W2MoS2Se2Te2 (P3m1, No. 156), -3% biaxial strain in the (0001) plane / r2SCAN+D3(BJ) / strain normal to the (0001) plane 1.077 %